Computed values

Task: estimate the r²SCAN result for the (110) face of RaTi2O5 [Pnma].
Answer: surface energy σ 0.77 J/m^2

Task: estimate the r²SCAN result for the (100) surface of BaAg2SiS4 [I222] (remark: perhaps lowered by a distortion).
Answer: surface energy σ 0.40 J/m^2

Q: What does r2SCAN+U give for the (10-14) face of Ni4V2O9 [P-3c1]?
A: The surface energy σ is 0.97 J/m^2.

Q: What does r²SCAN give for the (011) face of Co5Ga6 [Immm]?
A: The surface energy σ is 1.69 J/m^2.

Task: estimate the r²SCAN result for the (110) face of Hf3Ni3Sb4 [I-43d] (without spin polarization).
Answer: surface energy σ 1.33 J/m^2

Task: estimate the r2SCAN+U result for the (11-20) surface of SrMn2F6 [P-31m].
Answer: surface energy σ 0.59 J/m^2

Task: estimate the r²SCAN result for the (110) face of alpha-tungsten monoboride.
Answer: surface energy σ 2.49 J/m^2

Q: What does r²SCAN give for the (131) face of Ti3SiN [Cmcm]?
A: The surface energy σ is 2.27 J/m^2.